First-principles data

According to DFT (r2SCAN), Fe2NiAu in P4/mmm (remark: metallic, and in good metals electrons carry most of the heat) has a B/G ratio of 2.21, a v<sub>l</sub> of 4.96 km/s, a transverse wave speed c<sub>T</sub> of 2.63 km/s, a mean sound velocity v<sub>m</sub> of 2.94 km/s, a Debye temperature of 372 K and a κ<sub>ph</sub>,min of 1.0 W/m-K.
According to DFT (r2SCAN), Ca<sub>2</sub>Au<sub>15</sub>Sn<sub>2</sub> in R-3m, #166 has a lightness in the CIE L*a*b* color space of 82, a CIELAB a* of 4, a b* value of 6 and a C* of 7.
According to r2SCAN+rVV10, RbAgTe in Pmma, #51 has a V<sub>zz</sub> at the Te nucleus of -26.7 ×10²¹ V/m² and a (V<sub>xx</sub> − V<sub>yy</sub>)/V<sub>zz</sub> at the Te site of 0.88.
According to DFT (r2SCAN), Sr<sub>3</sub>Ag<sub>2</sub>O<sub>5</sub> in Immm, #71 has a volume-specific absorption cross-section σ<sub>abs</sub>/V of a small sphere in H₂O (400–700 nm) of 10 μm²/μm³ and a volume-specific absorption cross-section σ<sub>abs</sub>/V of a small sphere in H₂O (700–1350 nm) of 18 μm²/μm³.
According to r2SCAN+U, RbNiVO<sub>4</sub> in R-3, #148 has a volume of 15.6 Å3/atom.
According to r2SCAN+rVV10, Pt2Bi5 in C2/c has a density of states at the Fermi level with spin-orbit coupling of 0.44 per eV per atom.
According to r2SCAN+U, Rb<sub>2</sub>GaNpBr<sub>6</sub> in P2<sub>1</sub>/c, #14 has an occupation n_5f per Np atom of 4.2, a centroid of the occupied Np 5f PDOS (E<sub>VBM</sub> = 0) of -0.50 eV, an occupation n_4p per Br atom of 5.5 and a centroid of the occupied Br 4p PDOS (E<sub>VBM</sub> = 0) of -2.54 eV.
According to DFT (r2SCAN), Heusler TmCu2In has a Cu–In nearest-neighbor distance of 2.82 angstrom and a Tm–Cu nearest-neighbor distance of 2.82 angstrom.
According to r2SCAN + spin-orbit coupling, C<sub>15</sub>H<sub>12</sub>AuNO<sub>2</sub> in P-1, #2 has a bandgap (r2SCAN, SOC included) of 2.51 eV.
At the r2SCAN+rVV10 level, C<sub>3</sub>H<sub>2</sub>N<sub>6</sub>O<sub>2</sub> in P2<sub>1</sub>2<sub>1</sub>2<sub>1</sub>, #19 shows a mean atoms-in-molecules (AIM) basin volume for C of 7.3 Å3, a mean atoms-in-molecules (AIM) basin volume for H of 5.0 Å3, a mean atoms-in-molecules (AIM) basin volume for O of 15.9 Å3 and a mean atoms-in-molecules (AIM) basin volume for N of 12.7 Å3.
At the DFT (r2SCAN) level, Pd3Pb in Pm-3m shows an average net Bader charge per Pd atom of -0.22 e and an average net Bader charge per Pb atom of 0.66 e.
According to r2SCAN+U, CsCuRhF<sub>6</sub> in Imma, #74 has a net magnetization of 0.00 Bohr magnetons per atom.
At the DFT (r2SCAN) level, Y<sub>3</sub>Mg<sub>2</sub>Pt<sub>3</sub>In in Amm2, #38 shows a volume of 21.4 Å3/atom.
According to DFT (r2SCAN), SrGaSbO in P6<sub>3</sub>mc, #186 has a B<sub>0</sub> of 52 GPa.
At the DFT (r2SCAN) level, Ni<sub>2</sub>Cu<sub>3</sub>Ga<sub>8</sub> in Cmmm, #65 shows a (ρλ)_max (worst transport axis) of 10.7 ×10⁻¹⁶ Ω m².
According to r2SCAN+rVV10, urea (CH<sub>4</sub>ON<sub>2</sub>) has a mean atoms-in-molecules (AIM) basin volume for C of 4.1 Å3, a mean atoms-in-molecules (AIM) basin volume for H of 2.9 Å3, a mean atoms-in-molecules (AIM) basin volume for O of 17.1 Å3 and a mean atoms-in-molecules (AIM) basin volume for N of 17.5 Å3.